Simulation summary

I4InOW (C2/m, No. 12); DFT (LDA); mean atomic volume 27.7 A^3/atom